Simulation summary

| Crystal | Symmetry | Case | Theory | Remark | Result |
|---|---|---|---|---|---|
| amorphous In-Zn oxide (In:Zn = 1:5) | - | O atom (bonded to 1 In and 3 Zn; to 2 In and 2 Zn without the defect; 3.63 Å from the defect) at interstitial H (charge -1; as H on metal; nearest metals Zn at 1.7 Å, In at 1.9 Å, Zn at 2.7 Å, Zn at 2.8 Å and Zn at 3.0 Å) | LAK on r²SCAN geometries | such values missed their lab check; a learned potential made the glass; usually not the lowest form at this charge; includes a lasting rearrangement of the glass | quadrupole coupling C_Q of ¹⁷O 2.05 MHz |
| ordered Mg₀.₇₅Cd₀.₂₅Te | No. 215 | Li substitutional on Cd (Li_Cd), atomically ordered alloy | r²SCAN+rVV10 with HSE06 band edges + a polaron self-interaction correction | such peaks were too low in GaN; this method missed its lab check on levels | emission peak if radiative (electron capture at charge 0) 1.61 eV |
| amorphous In-Ga-Zn oxide (In:Ga:Zn = 2:1:2) | - | O atom (neighbours Zn at 1.93 Å (which has 4 O), In at 2.09 Å (5 O), In at 2.09 Å (5 O), In at 2.41 Å (6 O)), defect-free, quenched sample 2, 1 eV broadening, energy scale calibrated to ZnO's measured peak | r²SCAN with a full core hole | not checked against measurements; a learned potential made the glass | peak cross-section of the O K-edge absorption (1st of 4 peaks) 0.75 Mb; peak cross-section of the O K-edge absorption (2nd of 4 peaks) 0.78 Mb; peak cross-section of the O K-edge absorption (3rd of 4 peaks) 0.77 Mb; peak cross-section of the O K-edge absorption (4th of 4 peaks) 0.45 Mb |
| O dangling bond (backed by three Hf) with F in place of the O near the interface of amorphous HfO2 on monolayer WS2 | - | a-HfO₂ side of interface 2, d = 1.5 Å | r²SCAN+rVV10 | one site in one model; shallow levels aren't counted | stable charge across the gap of monolayer WS2 0.00 e |
| breakdown of CHC(C)O already adsorbed on iridium (100) into CCO* and CH* | - | - | RPBE//rev-vdW-DF2 | not checked against measurements | reaction energy (each species adsorbed separately) -0.99 eV |
| Cu at the coincidence interface of Mo(110) with two sheets of graphene | - | one solute atom per 1.12 nm², matched at 16:22 surface cells, rotated by 6.2°, graphene strained by -0.1% and -2.6% | r²SCAN+rVV10 | not checked against measurements; an idealized interface, with no sites tried inside the graphene | free-surface segregation energy from a substitutional site in bulk Mo (negative if bound) (solute on the Mo fracture surface) -0.97 eV |
| the gas-phase ion-pair formation e⁻ + Hf(OMe)4(thf) → Hf(OMe)3(thf)⁺ + OCH3⁻ + e⁻ | - | thf: tetrahydrofuran | B2GP-PLYP-D3(BJ)//ωB97X-D3(BJ) | not checked against measurements | thermochemical threshold energy at 0 K 7.44 eV |
| P21/c Hf₀.₅Zr₀.₅O₂ with 6.25% of the cations replaced by Ho, charge-balanced by O vacancies at 1.56% site concentration | - | fully relaxed, single Hf₁₅Zr₁₅Ho₂O₆₃ SQS | HSE06 on r²SCAN+rVV10 geometries | not checked against measurements; 4f levels left out | highest filled level relative to the polar Pca21 phase's (aligned at the anions) 0.04 eV; lowest empty level relative to the polar Pca21 phase's (aligned at the anions) 0.40 eV |
| the gas-phase ligand exchange Pt(MeCp)(CH3)3 + Al(C2H5)3 → Pt(C2H5)(MeCp)(CH3)2 + Al(C2H5)2(CH3) | - | - | r²SCAN-D4//ωB97X-D3(BJ) | not checked against measurements | reaction enthalpy at 298 K -20.5 kJ/mol |
| vacuum-separated ZrO₂ (111) slab containing 6 cation layers and constructed from the monoclinic structure (space group P21/c) | - | bare, doped with 1 Al for Zr and 1 interstitial H per 49 Å² cell, dopants in the middle layers | one-shot HSE06 on r²SCAN+rVV10 orbitals and geometries | not checked against measurements; the k-mesh can miss a band edge | ionisation energy (face with the higher vacuum level) 7.84 eV; ionisation energy (face with the lower vacuum level) 7.66 eV; electron affinity (face with the higher vacuum level) 2.57 eV; electron affinity (face with the lower vacuum level) 2.40 eV; theoretical band gap (counting any surface states) 5.27 eV |
| 2H-WSe2 (P63/mmc) with Br on 2.08% of the Se sites (6.7×10²⁰ cm⁻³) | - | bulk layered crystal, periodic array of neutral dopants, at the undoped r2SCAN+rVV10 lattice, no spin-orbit coupling | TASK on r²SCAN+rVV10 geometries | not checked against measurements; the sampled k-points may miss some valleys | Fermi level above the conduction band edge (undoped host with as many electrons in jellium) 0.131 eV |
| α-quartz silicon dioxide | - | P–H complex (P_Si–Hᵢ), total spin moment of 0 μB in the +2 charge state and 1 μB in the +1 charge state | DD-r²SCAN | it has rearranged away from the named sites; one charge is never the lowest (negative U); the pair isn't bound at some charges; from an extrapolated curve; such values missed their lab check | relaxation energy (charge +1, from the geometry of charge +2) 4.79 eV |
| an extra Zn atom in amorphous SrTiO3 | - | charge 0, mean over cells' lowest sites | DFT (r2SCAN) | this method missed its lab check; a learned potential made the glass | distance from Zn to its nearest atom 2.08 Å |
| hydroxylated β-Ga₂O₃(010) bearing 5.8 terminal and 5.8 bridging OH groups per nm² | - | reaction O-H* + Sn(NMe2)4 → O-Sn(NMe2)3* + HNMe2 (first ligand exchange), 1.37 nm² surface cell | rev-vdW-DF2//r²SCAN+rVV10 | not checked against measurements | adsorption energy before reaction (negative if bound) -1.34 eV; reaction energy (from the separated reactants to the separated products) -1.10 eV; reaction energy (from the separated reactants to the separated products, at the best site found) -1.90 eV; reaction energy (from the separated reactants to the adsorbed products, before desorption) -1.63 eV; desorption energy of the gaseous product 0.53 eV |
| α-calcium difluoride | - | Ca-vacancy-assisted migration of Ca-site Li, path: the lowest for long-range travel, charge -3 | DFT (r2SCAN) | the pair may not be bound; a rival form or path lies close; it may have changed its form; not checked against measurements | migration barrier at -2% biaxial strain in the (001) plane in the most favourable orientation 1.596 eV |
| interstitial F at the Σ5 (310)[001] symmetric tilt grain boundary in θ-CuAl2 | - | 1.1 solutes per nm² of boundary | PBEsol + Landauer transport | the same calculation in r2SCAN missed its lab check on pure metals' clean boundaries; may include another fault beside the boundary; may not be converged | specific resistance added to the clean boundary's 0.124 fΩ m²; specific resistance 0.571 fΩ m²; mean electron reflection probability 35.3 %; Landauer conductance per area 0.6186 ×10¹⁵ S/m² |
| ZnSe:As (F-43m, [As] = 1.4×10²¹ cm⁻³, 6.25% of the Se sublattice) | - | neutral dopants on a regular lattice, r2SCAN cell of the dopant-free crystal, SOC off | TASK on r²SCAN geometries | the same calculation in HSE06 missed its lab check | rise of the absorption edge (undoped host with as many holes in rigid bands) 0.425 eV; optical effective mass (undoped host with as many holes in rigid bands) 0.716 m_e; unscreened plasma energy (undoped host with as many holes in rigid bands) 1.63 eV |
| bare TiN(100) surface | - | F atom (in FS; bonded to S) of reacted SF4 (split into FS (on Ti) and 3 × F (on Ti)), surface concentration Γ = 0.86 nm⁻² | RPBE ΔSCF on r²SCAN+rVV10 geometries | not checked against measurements; other products may be lower | core-level F 1s binding-energy shift (relative to F bonded to S in gaseous SF4, a mean over 4 such atoms, after adding the adsorbate-free surface's work function) -6.48 eV |
| Ge (germanium) | - | substitutional Al (Al_Ge), at the measured lattice, charge -1, Td symmetry, local vibrational mode: the only one, 3-fold degenerate | RPBE | - | harmonic wavenumber (64-site cell, one k-point) 387 cm-1 |
| monolayer WS2 | - | etch step F2(g) → 2 F (together on 1 S) (F2 breaking its F-F bond), 1.39 nm² supercell | HSE06-D3(BJ)//r²SCAN+rVV10 | not checked against measurements | reaction energy (from the separated reactants to the product) -1.52 eV |
| third intermediate in the aqueous oxidation of the Ge-Si bond of Ge(OH)F2-SiH3 (a cluster model of SiGe) by H2O2 | - | 3 further explicit waters, etchant at 1 mol/L, multistep oxidation; at this point: with the bond broken and nothing in its place | ωB97M-V/SMD//B3LYP-D4 | - | intrinsic atomic orbital charge on the central Ge 0.96 e; intrinsic atomic orbital charge on the leaving Si 1.04 e |
| In in place of one Ti atom in the top plane of the Si/Ti-terminated C54-TiSi2(131) surface | - | axes a < b < c | RPBE on rescaled rev-vdW-DF2 geometries | the same calculation in rev-vdW-DF2 missed its lab check on pure metals | substitution energy (In taken from gaseous InH3 minus 3/2 H2, Ti returned to solid Ti) -0.63 eV; segregation energy (from the like site 4.6 Å deep, negative if this site is favored) -2.66 eV |
| Co-for-Ni substitution at the Σ5 (310)[001] STGB of fluorite NiSi₂ | - | one solute per 0.92 nm² of boundary area | DFT (r2SCAN) | not checked against measurements; the fracture surfaces are metastable; the cut leaves faces that lie above the crystal's plain ones | Rice-Wang change in the work of separation per solute atom (negative if embrittling) (solute at its most stable site on either fracture surface) 0.38 eV; change in the work of separation per area (solute at its most stable site on either fracture surface) 0.07 J/m²; free-surface segregation energy from a substitutional site in bulk NiSi2 (negative if bound) (solute at its most stable site on either fracture surface) 0.54 eV |
| a-InZnO (In:Zn = 1:1) | - | nearest metal to an H on metal at an O vacancy holding one H (charge +1) | DFT (r2SCAN) | such values missed their lab check, which had only other elements; a learned potential made the glass; some sites include a lasting rearrangement of the glass | size of the quadrupole coupling C_Q of ¹¹⁵In (mean over 7 sites where that is In) 207 MHz; size of the quadrupole coupling C_Q of ¹¹⁵In (lowest of 7 sites where that is In) 148 MHz; size of the quadrupole coupling C_Q of ¹¹⁵In (highest of 7 sites where that is In) 259 MHz; scatter (1σ) of the size of the quadrupole coupling C_Q of ¹¹⁵In (over 7 sites where that is In) 44 MHz; size of the quadrupole coupling C_Q of ¹¹⁵In (mean over the 4 sites where it's bonded to 4 O and 1 H) 213 MHz; size of the quadrupole coupling C_Q of ¹¹⁵In (mean over the 3 sites where it's bonded to 5 O and 1 H) 198 MHz |